Calculated properties

Q: What does DFT-r2SCAN give for Ag6Mg6Y in No. 71?
A: The bandwidth of hyperbolic dispersion is 0.00 eV and the average interband ε₂ between 800 and 2500 nm is 48.

Task: estimate the r2SCAN+rVV10 result for C12H34Cl6O14Tb2 in No. 2.
Answer: m*_DOS (electrons) 3.0 m_0, Nc at room temperature 1.3e+20 cm⁻³, gap to the next-higher conduction band 0.11 eV, hole effective mass 9.7 m_0, hole density-of-states effective mass 9.0 m_0 and hole effective density of states (Nv) at room temperature 6.8e+20 cm⁻³